{"compound": "trigonal Hf3SnSe8", "space_group": "P-3m1", "system": "neutral point defect v_Hf, 36-atom cell", "method": "rev-vdW-DF2", "electronic density of states near the Fermi level (within about 0.4 eV) [states/eV per atom]": 0.434}
{"compound": "tetragonal CuZnCl4", "space_group": "P-4m2", "system": "neutral point defect v_Zn, 24-atom cell", "method": "PBE+D3(BJ)", "remark": "doubtful: the run may have ended in a false, metastable or unconverged electronic or spin state", "electronic density of states near the Fermi level (within about 0.4 eV) [states/eV per atom]": 0.906, "spin polarization P close to the Fermi level [%]": -21.23, "total magnetization of the cell [μ_B]": 3.098, "maximum atom-resolved spin moment [μ_B]": 0.386}
{"compound": "orthorhombic Ta2SiGe", "space_group": "Pmmm", "method": "WC", "electronic density of states near the Fermi level (within about 0.4 eV) [states/eV per atom]": 0.448}
{"compound": "orthorhombic Ta2WMoS8", "space_group": "Pmm2", "method": "PBE+D3(BJ)", "electronic density of states near the Fermi level (within about 0.4 eV) [states/eV per atom]": 0.417}
{"compound": "O'3-NaNiO2", "space_group": "C2/m", "system": "neutral H interstitial, 36-atom cell", "method": "PBEsol", "electronic density of states near the Fermi level (within about 0.4 eV) [states/eV per atom]": 0.358, "spin polarization P close to the Fermi level [%]": 56.98, "total magnetization of the cell [μ_B]": 8, "maximum atom-resolved spin moment [μ_B]": 0.758}
{"compound": "tetragonal Hf2GeSiTe2", "space_group": "P-4m2", "system": "neutral point defect Ge_Si, 24-atom cell", "method": "r²SCAN", "remark": "doubtful: it relaxed to a cell whose proportions differ from the given one's by over 8%", "electronic density of states near the Fermi level (within about 0.4 eV) [states/eV per atom]": 0.214}
{"compound": "rhombohedral TaAlCSi", "space_group": "R3m", "method": "MS2", "electronic density of states near the Fermi level (within about 0.4 eV) [states/eV per atom]": 0.266}
{"compound": "monoclinic Hf2Ti2CN", "space_group": "Pm", "method": "PBE", "electronic density of states near the Fermi level (within about 0.4 eV) [states/eV per atom]": 0.567, "polycrystalline shear modulus in the Voigt-Reuss-Hill approximation [GPa]": 107.7, "VRH-averaged elastic modulus E [GPa]": 270.8, "ν_VRH": 0.258}
{"compound": "rhombohedral Gd2ThFe9", "space_group": "R3m", "method": "PBEsol+U", "electronic density of states near the Fermi level (within about 0.4 eV) [states/eV per atom]": 1.166, "spin polarization P close to the Fermi level [%]": -23.97, "maximum atom-resolved spin moment [μ_B]": 6.792}
{"compound": "cubic Nb3Au", "space_group": "Pm-3n", "system": "point defect Li_Au, 1 in 8", "method": "AM05", "electronic density of states near the Fermi level (within about 0.4 eV) [states/eV per atom]": 1.132}
{"compound": "orthorhombic Ti2TaNbAl12", "space_group": "Pmmm", "system": "neutral point defect v_Al (site 6 of 6), 32-atom cell", "method": "optB88-vdW", "electronic density of states near the Fermi level (within about 0.4 eV) [states/eV per atom]": 0.459}
{"compound": "MoAlB MAB phase", "method": "PBEsol", "electronic density of states near the Fermi level (within about 0.4 eV) [states/eV per atom]": 0.224}
{"compound": "tetragonal Hf8Al3Ge", "space_group": "P422", "system": "point defect In_Al (site 2 of 3), 1 in 6", "method": "PBE", "electronic density of states near the Fermi level (within about 0.4 eV) [states/eV per atom]": 0.812}
{"compound": "cubic CuRh2O4", "method": "PBE", "remark": "doubtful", "electronic density of states near the Fermi level (within about 0.4 eV) [states/eV per atom]": 0.638, "spin polarization P close to the Fermi level [%]": -29.36}
{"compound": "trigonal HfTiSe4", "space_group": "P-3m1", "system": "point defect Cl_Se (next to 3 Hf), 25% Cl", "method": "rev-vdW-DF2", "electronic density of states near the Fermi level (within about 0.4 eV) [states/eV per atom]": 0.453}
{"compound": "orthorhombic Fe2Pt3Ni3", "space_group": "Pmm2", "system": "point defect Pd_Pt (site 2 of 2), 8.33% Pd", "method": "PBEsol", "electronic density of states near the Fermi level (within about 0.4 eV) [states/eV per atom]": 0.912, "spin polarization P close to the Fermi level [%]": -48.96, "total magnetization of the cell [μ_B]": 37.63, "maximum atom-resolved spin moment [μ_B]": 3.048}